DFT results

According to r2SCAN on r2SCAN+rVV10 geometries, a surface Cu atom (bonded to 9 Cu, and to Cl and Mo of the adsorbate; 0.1 Å above the adsorbate-free surface's top heavy atom; one of 2 alike) beside intact adsorbed MoCl5 on adsorbate-free Cu (111) facet (adsorbed at an areal density of 1.14/nm²) has a ground-state q_Bader(Cu) of 0.11 e.